First-principles data

compound; symmetry; case; functional; remark; net spin moment of the cell [μB]; largest spin moment on one atom [μB]
Al3AsSb2; P3m1; neutral Al vacancy (VAl) (site 3 of 6), supercell size: 48 atoms; PBE; doubtful: the moment doesn't fit the electron count, so bands are partly filled on this k-mesh; 0.778; 0.166
rhombohedral perovskite NbKO3; -; W atom occupying a Nb lattice site (WNb), 25% W substitution; HSE06; doubtful; 0.500; 0.169
Cs2Mg2Br3I3; P-6m2; neutral Mg vacancy, 30-atom cell; PBEsol; -; 2; 0.258
ScCu2AlO4; P-3m1; neutral Sc vacancy, 32-atom cell; LAK; -; 3; 0.268
wurtzite CdO; P63mc; neutral Cd vacancy (VCd), supercell size: 36 atoms; r2SCAN; -; 2; 0.307
AlN; -; C atom occupying a N lattice site (CN), 12.5% C substitution; r2SCAN; -; 1; 0.345
demicheleite-(Cl) (BiSCl); Pnma; Ge substituting for Bi, 1 in 8; PBE+D3(BJ); -; 0.998; 0.250
Sc2O3; R-3c; As atom occupying an O lattice site (AsO), site fraction 1/24; RPBE; -; 1; 0.333
Sn3SiC4; P-43m; P substituting for Sn, 1 in 12; revPBE+D3(BJ); doubtful; 0.391; 0.042
Sr2NCl; R-3m; C atom occupying a N lattice site (CN), site fraction 1/7; TPSS; -; 1; 0.357
CrOBr; Pmmn; neutral O vacancy, 24-atom cell; LDA; -; 24; 3.106
WSiO4; I-4m2; Sb atom occupying a W lattice site (SbW), site fraction 1/4; LDA; -; 1; 0.666